Calculated properties

At the r2SCAN ΔSCF level, a Ga atom (with a share of the trapped electrons; neighbours O at 1.90, 1.91, 2.07 and 2.12 Å; nearest metal Ga at 2.60 Å; 1.85 Å from the defect) at an O vacancy holding one H (charge -1; as H on metal; the missing O was bonded to 1 In and 2 Ga; nearest metals Ga at 1.8 Å, Ga at 2.0 Å, In at 2.4 Å, Ga at 2.8 Å and In at 3.1 Å) in non-crystalline In-Ga oxide of metal composition In:Ga = 2:1 (remark: not checked against measurements; a learned potential made the glass; it may ionize in a larger cell; metals trap two of the electrons, and in HSE06 such forms are almost never as stable as charge +1; without the cell's charged background, about 0.2 eV higher per unit of positive charge) shows a core-electron binding energy shift ΔCEBE of Ga 2p from the Ga mean in the defect-free film of -0.63 eV.

At the HSE06 ΔSCF on r2SCAN geometries level, a Ga atom (with a share of the trapped electrons; neighbours O at 1.90, 1.90 and 2.05 Å; nearest metal Ga at 2.55 Å; 1.69 Å from the defect) at an O vacancy (charge 0; the missing O was bonded to 3 Ga; nearest metals Ga at 1.5 Å, Ga at 1.7 Å, Ga at 2.9 Å, Ga at 3.0 Å and Zn at 3.5 Å) in non-crystalline Ga-Zn oxide of metal composition Ga:Zn = 5:1 (remark: not checked against measurements; a learned potential made the glass) shows a core-electron binding energy shift ΔCEBE of Ga 2p from the Ga mean in the defect-free film of -0.56 eV.